Computed values

Within r²SCAN+rVV10, a gain peak (mostly the C-H stretch of CH2 bonded to C and N; the higher in wavenumber of 2 such) in the infrared difference spectrum (after less before, reacting groups only, field normal to the surface, 20 cm-1 line width) of the step Ge-H* + Hf(NEtMe)4 → Ge-NEtMe* + HfH(NEtMe)3 on Ge(100)-(2×1) with the dangling bond of each dimer atom saturated by H (computational cell 1.3 nm² in area) (remark: the product may have lower forms) is found to have a harmonic wavenumber of 2992 1/cm.